Q: What does r²SCAN+rVV10 give for one He atom in GeSe (amorphous) (at one cell's bottleneck, in a ring of 11 Ge and 8 Se atoms, centred 2.29 Å from the nearest atom of the undisturbed glass, closest contact He to Ge 2.53 Å, at the transition state) (remark: a learned potential made the glass)?
A: The Bader charge on He is -0.06 e, the Δr_max of the host atoms is 0.26 Å and the strain energy of the glass network is 0.15 eV.

Q: What does a collision-limit estimate on CCSD(T)//PBE0-D3(BJ) give for the gas-phase reaction FeCp2 → FeCp + Cp (remark: not checked against measurements; a ground state's spin is unsure; a large T1 diagnostic)?
A: The log10 of an upper bound on the high-pressure rate constant in s⁻¹ at 200 °C is -30.7.

Q: What does LAK on r²SCAN geometries give for MgZnO2 (Pmc21) with Al on 6.25% of the Mg sites (1.3×10²¹ cm⁻³) (ordered alloy, periodic array of neutral dopants, at the undoped r2SCAN lattice, no spin-orbit coupling) (remark: not checked against measurements)?
A: The doped-to-undoped band velocity ratio at the Fermi surface, corrected for supercell band folding is 0.99, the spectral weight of the unfolded band at the Fermi surface is 99 %, the projection of the band onto Al atoms at the Fermi surface is 1.1 % and the projected weight of the undoped band on the atom to be replaced, at the Fermi surface is 0.6 %.

Task: estimate the r2SCAN meta-GGA result for C solute at the Σ13 (510)/[001] symmetrical tilt grain boundary of bcc W (1 solute atom per 0.77 nm²) (remark: only its sign was checked against measurements; the fracture surfaces are metastable).
Answer: effect of solute on work of separation, per solute atom, Rice-Wang (positive = cohesion-enhancing, negative = embrittling), ground-state solute site on either fracture surface -0.70 eV and areal change in separation energy caused by the solute, for the most favorable site on either fracture surface -0.15 J/m²

Task: estimate the transition-state theory on RPBE with PBEsol's prefactor result for a stepped Rh(100) surface with a single Ta adatom at a close-packed step (remark: the same calculation in r2SCAN+rVV10 missed its lab check on barriers).
Answer: hopping rate per path for step descent at 25 °C 2.4e-20 s⁻¹, hopping rate per path for step descent at 100 °C 6.3e-14 s⁻¹, hopping rate per path for step descent at 250 °C 1.3e-06 s⁻¹ and hopping rate per path for step descent at 400 °C 0.014 s⁻¹

Task: estimate the r²SCAN molecular dynamics result for the recoil ejection of SiH3 from the surface of H-capped Si(110) (one H per top Si) after extra H uptake of 9.6 per nm² (SiH3 group with 1 Si–Si back-bond and its Si at 2.44 Å below the outermost atom, launched as a whole with 8.292 eV along the outward normal, 1.25 nm² surface cell, T = 0 K, single trajectory).
Answer: force on the SiH3 group directed back towards the surface at 7.39 fs 1.46 eV/Å, force on the SiH3 group directed back towards the surface at 14.99 fs 1.16 eV/Å, force on the SiH3 group directed back towards the surface at 22.61 fs 0.38 eV/Å, force on the SiH3 group directed back towards the surface at 29.8 fs 0.17 eV/Å, force on the SiH3 group directed back towards the surface at 37.55 fs 0.30 eV/Å and force on the SiH3 group directed back towards the surface at 45.65 fs 0.67 eV/Å

Q: What does rev-vdW-DF2 give for dissociation of adsorbed C2H4 into 2 adsorbed CH2 on the Al-terminated Ni2Al3(10-11) surface (remark: this method missed its lab check)?
A: The activation barrier relative to the adsorbed reactant is 1.71 eV and the E_TS relative to the gas-phase reactant is 0.05 eV.

Task: estimate the RPBE result for diffusion of the N vacancy along the Σ11 (113)[1-10] symmetric tilt grain boundary in rock-salt TiN (remark: not checked against measurements).
Answer: defect segregation energy, E_seg, from the TiN bulk to the boundary (negative for attraction) 0.24 eV

Task: estimate the rev-vdW-DF2 result for a single Ti adatom on θ-TaN(0001) carrying a complete NH layer on the next N sites (remark: the same calculation in r2SCAN+rVV10 missed its lab check on metal adatoms; it has partly or wholly broken a bond of the surface; an idealized termination).
Answer: ΔE_ads from the free atom (negative = exothermic) -6.858 eV

Task: estimate the r²SCAN with HSE06 band edges result for Rh on Mg's site in MgZn3Se4 [P-43m] (an ordered alloy).
Answer: zero-phonon line for electron capture in charge state +1 1.98 eV, relaxation energy for electron capture in charge state +1 0.31 eV, mean phonon energy ħω for electron capture at q = +1 20 meV, lower bound on the Huang–Rhys factor S for electron capture in charge state +1 16.0, classical NMP barrier (e⁻ capture, initial charge state +1) 2.20 eV and full width at half maximum of the emission band at 300 K for electron capture at charge +1 0.31 eV

Q: What does r²SCAN+rVV10 give for the etch step (*N)2SiF2 + HF(g) + H2O(g) → (*N)SiF3 + *NH + H2O(g) (HF breaking the Si-N back bond, with H2O as the proton's relay; once the site has reacted with 1 HF) on amorphous Si3N4 with 4.3 NH2 and 4.3 NH per nm² (at the Si that starts bonded to F at 1.59, F at 1.60, N at 1.71 and N at 1.73 Å, whose 1.71 Å bond breaks, 1.16 nm² cell) (remark: not checked against measurements; a proton is already shared or passed in the adsorbed state; one patch of a glass that a learned potential made; one site of one small amorphous model; the surface is metastable, as it has a lower form)?
A: The combined adsorption energy E_ads of both molecules in the pre-reaction complex (negative if favourable) is -1.46 eV.

Task: estimate the rev-vdW-DF2 result for H loss from adsorbed SiH2Cl2 to give SiHCl2* and H* on the Ni/Si termination of NiSi(111) after preadsorption of 8.6 CO/nm² (surface cell area 1.16 nm²) (remark: not checked against measurements; the surface itself rearranges; the layer rearranges into a higher form than its reference, and a lower one may exist).
Answer: energy of reaction with all species adsorbed separately -0.14 eV

Q: What does DFT-LDA give for polar orthorhombic Hf0.5Zr0.5O2 (space group Pca2_1) with 3.12% of the cations replaced by Ge and 3.12% by Ce (zero stress, one Hf15Zr15GeCeO64 SQS supercell, coherent switching path through the t-phase) (remark: not checked against measurements)?
A: The energy barrier for polarization reversal is 32.9 meV per formula unit, the relative energy of the reversed state (initial state = 0, dopants not redistributed) is -4.5 meV per formula unit and the P_s along c (ΔP/2) is 51.5 μC/cm².

Task: estimate the LAK on r²SCAN geometries result for a Ga atom (bonded to 5 O; 3.79 Å from the defect) at an O vacancy holding two H (charge 0; as two H on metals; the missing O was bonded to 2 In and 2 Ga; nearest metals Ga at 1.6 Å, Ga at 1.9 Å, In at 2.9 Å, In at 3.4 Å and In at 3.5 Å) in amorphous mixed oxide of indium, gallium and zinc in the atomic proportions 3:2:1 (remark: such values missed their lab check; a learned potential made the glass; includes a lasting rearrangement of the glass).
Answer: ⁷¹Ga quadrupolar coupling constant C_Q -18.0 MHz

Task: estimate the r²SCAN+rVV10 result for a top Y atom (originally bonded to 5 O) carrying 3 CH3COO (the surface has 3 H on its O atoms) on Y2O3 (bixbyite), (111) surface, no adsorbates (1.94 nm² surface cell) (remark: a state may be metastable).
Answer: q_Bader(Y) 2.22 e, total Bader charge on the ligands -2.49 e, distance the Y atom is displaced outwards -0.01 Å, d_min(Y–surface) 2.12 Å and number of unbroken bonds between the Y atom and the surface 3

Q: What does r2SCAN meta-GGA give for a F interstitial defect complexed with substitutional In in Ge (germanium) (most stable configuration of each charge state)?
A: The lowest principal elastic dipole moment at charge 0 (positive sign: defect expands the lattice) is 9.1 eV, the median of the three elastic dipole tensor eigenvalues for the defect with charge 0 (positive when the crystal tends to expand) is 10.1 eV and the largest eigenvalue of the defect force-dipole tensor at charge 0 (positive when the defect expands the lattice) is 15.6 eV.

Q: What does optB86b-vdW on r²SCAN geometries give for diffusion of interstitial In in WC (tungsten carbide) [P-6m2] (remark: not checked against measurements)?
A: The in-plane migration barrier, (001) plane is 1.61 eV, the solution energy at the highest saddle point, relative to bulk In is 15.85 eV, the true interstitial energy above the ground-state configuration on a host lattice site is 1.39 eV and the diffusion barrier between interstitial sites, excluding paths that rest on a host atom's site is 3.09 eV.

Q: What does r²SCAN with half a core hole give for an O atom (neighbours In at 2.05 Å (which has 5 O), In at 2.16 Å (5 O), In at 2.17 Å (6 O)) in amorphous mixed oxide of indium, gallium and zinc in the atomic proportions 2:3:1 (melt-quench model no. 8, without defects, 1 eV smearing, energy calibration from the experimental ZnO peak position) (remark: not checked against measurements; a learned potential made the glass)?
A: The O K-edge XAS peak cross-section (1st of 3 peaks) is 1.01 Mb, the O K-edge XAS peak cross-section (peak 2 of 3) is 1.13 Mb and the photoabsorption cross-section σ at the 3rd of 3 O K-edge peaks is 0.77 Mb.

Task: estimate the DFT (PBEsol) result for the band of the antisymmetric deformation of CH3 bonded to Ru (2 modes per cell) at the reacting site after the step Pt(MeCp)Me3 → Pt(MeCp)Me2* + Me* on Ru(0001), with a quarter layer of O in hcp hollows (2×2) (1.0 nm² cell) (remark: such values missed their lab check in r2SCAN+rVV10; the product may have lower forms).
Answer: ω_harm (intensity-weighted mean) 1350 cm⁻¹

Q: What does r²SCAN+rVV10//rev-vdW-DF2 give for the reaction IrCl(CO)3* → Ir(CO)3* + Cl* on Si-terminated IrSi(011) (axes b < a < c) precovered with 19.1 Ir per nm² (1.57 nm² cell) (remark: the same calculation in rev-vdW-DF2 missed its lab check on clean surfaces' barriers; the top lies below the separated reactants or products)?
A: The E_TS relative to the gas-phase reactant is -3.91 eV.

Task: estimate the HSE06 hybrid DFT result for a P atom occupying a C lattice site complexed with a Be atom occupying a Si lattice site in 4H-silicon carbide [P63mc] (most stable configuration of each charge state) (remark: not checked against measurements).
Answer: P_min (q = -1, E_F at VBM), lowest principal value of the elastic dipole tensor P_ij (P > 0 for expansion) 11.3 eV, intermediate principal component of the defect elastic dipole in charge state -1, Fermi energy at the valence-band maximum, positive for a defect that expands the host 12.2 eV and P_1 in the -1 charge state for E_F = E_v (elastic dipole principal values ordered P_1 ≥ P_2 ≥ P_3, positive for dilatation of the crystal) 16.2 eV

Q: What does r2SCAN meta-GGA give for an In atom (with a share of the trapped electrons; neighbours O at 2.06, 2.09 and 2.13 Å; nearest metal Zn at 2.72 Å; 1.82 Å from the defect) at an O vacancy holding one H (charge -1; as H on metal; the missing O was bonded to 1 In and 2 Zn; nearest metals Zn at 1.6 Å, Zn at 1.8 Å, In at 1.8 Å, Zn at 2.8 Å and In at 2.9 Å) in amorphous mixed oxide of indium, gallium and zinc in the atomic proportions 1:1:4 (remark: such values missed their lab check, which had only other elements; a learned potential made the glass; metals trap two of the electrons, and in HSE06 such forms are almost never as stable as charge +1)?
A: The ¹¹⁵In NQCC (C_Q) is -178 MHz and the EFG tensor asymmetry is 0.75.

Q: What does RPBE on rescaled r²SCAN geometries give for an extra B atom in amorphous Ti60Ni40 (in one cell, at the highest saddle of the easiest endless path, with nearby atoms Ni 1.90, Ni 1.92, Ti 2.19, Ti 2.31, Ti 2.40, Ti 2.41 Å away, without zero-point energy) (remark: not checked against measurements; a site's energy may be too low, if the glass itself settled; a most stable site has a host atom moved to another place, and a lower one may have been missed; a learned potential made the glass)?
A: The diffusion activation energy E_D is 1.56 eV.

Task: estimate the ωB97X-D3(BJ) result for the transition state of the gas-phase ligand exchange Pt(CH3)2(cod) + SiH2Cl2 → PtH(CH3)(cod) + SiHCl2CH3 (singlet path, step 2 of 2; cod: 1,5-cyclooctadiene).
Answer: r(Pt–C) of the scissile bond 2.32 Å, Mayer bond order (MBO) of the Pt–C bond cleaved during the reaction 0.35, r(Si–H) of the scissile bond 3.25 Å, Mayer bond order (MBO) of the Si–H bond cleaved during the reaction 0.03, r_Pt–H (bond formed during the reaction) 1.57 Å and Pt-H Mayer bond order (bond formed by the reaction) 0.83

Task: estimate the rev-vdW-DF2 result for subsurface interstitial B under the Ni-terminated δ-Ni2Si(100) surface (axes b < a < c, 1.9 B atoms/nm², most stable site 2.15 to 4.3 Å deep) (remark: this method missed its lab check on pure metals; the clean slab may be magnetic; a host atom moved far off its site; metastable, as a structure with a displaced host atom lies lower).
Answer: ΔE_abs for BH3(g) → B(abs) + 3/2 H2(g) (negative if exothermic) 0.57 eV

Q: What does r2SCAN meta-GGA give for Ru-site P at the commensurate RuAl(110)/TiN(111) heterointerface, N-terminated on the TiN side (Γ = 1/1.64 atoms/nm², 13:21 interface supercell, twisted by 11.3°, TiN lattice strained 1.7% and -1.2%) (remark: this method missed its lab check; an idealized interface, with no sites tried inside the TiN; the host has moments that may be an artifact)?
A: The Rice-Wang embrittlement energy per solute atom, signed negative for embrittlers and positive for cohesion enhancers, solute ending up on the TiN fracture surface is -0.84 eV and the change in interfacial work of separation ΔW_sep per area, solute on the TiN side after fracture is -0.08 J/m².

Q: What does PBEsol ΔSCF on r²SCAN+rVV10 geometries give for a C atom (in C8H13Pt; bonded to 3 C and Pt) of the adsorbed product of the step Pt(MeCp)Me3 → Pt(MeCp)Me2* + Me* on uncovered (111) face of aluminum (coverage = 0.91/nm2) (remark: its lab check passed, but had no case like this; the product may have lower forms; a charge-transfer final state, so the main line may lie higher)?
A: The binding energy of the C 1s photoemission line (zero at the Fermi level, calibrated using one measured line) is 285.13 eV.

Q: What does RPBE give for one adsorbed platinum atom at a step with a triangular microfacet (B type) on the (0001) surface of hafnium (remark: the program warned about an electronic state)?
A: The energy change for attachment to the step from the lower terrace, relative to the terrace site is -0.221 eV.

Task: estimate the optB88-vdW//rev-vdW-DF2 result for the reaction Al(CH3)2Cl* → Al(CH3)2* + Cl* on Al-terminated γ-TiAl(110) precovered with 7.3 Br per nm² (surface cell area 1.37 nm²) (remark: the same calculation in rev-vdW-DF2 missed its lab check on clean surfaces' barriers; the layer has a lower arrangement that the search missed; the surface itself rearranges; may include a further rebuilding of the surface; it binds differently on the clean surface).
Answer: transition-state destabilisation relative to the clean surface, both energies referenced to the gas (positive = less stable) 0.31 eV

Q: What does HSE06 ΔSCF on r²SCAN geometries give for a Ga atom (neighbours O at 1.87, 1.92 and 1.93 Å; H at 1.56 Å; nearest metal Ga at 3.04 Å; 1.56 Å from the defect) at an O vacancy with one H 2.9 Å away (charge -1; as H on metal; the missing O was bonded to 3 Ga; the metals nearest to the vacant site are Ga at 1.6 Å, Ga at 1.6 Å, Ga at 2.1 Å, Ga at 3.4 Å and Ga at 3.4 Å) in amorphous Ga-Zn-O with Ga:Zn = 5:1 (remark: not checked against measurements; a learned potential made the glass; metals trap two of the electrons; without the cell's charged background, about 0.2 eV higher per unit of positive charge)?
A: The Ga 2p chemical shift in binding energy, referenced to the average of all Ga sites in the defect-free film is -0.29 eV.

Task: estimate the PBEsol ΔSCF on r²SCAN+rVV10 geometries result for a Zn atom (in C2H5Zn; bonded to C, and to N of the surface) of the adsorbed product of the step ZnEt2 → ZnEt* + Et* on clean AlN(10-10) surface (coverage = 1.08/nm2) (remark: its lab check passed, but had no case like this; its calibration, in a metal, may not carry over; the product may have lower forms).
Answer: Zn 2p3/2 BE (vs. E_vac of the adsorbate-free surface, one-point calibration to experiment) 1027.44 eV

Task: estimate the HSE06-D3(BJ) on r²SCAN+rVV10 geometries result for a parallel bilayer of GaSe-type InS on SnSe2 midway between AbC AbbA and AbC BccB stacking (stacking listed bottom to top, anions in uppercase, layers strained to a common in-plane lattice constant) (remark: not checked against measurements; sensitive to the layer spacing, which this method didn't relax).
Answer: energy relative to AbC AbbA stacking 28.38 meV per unit cell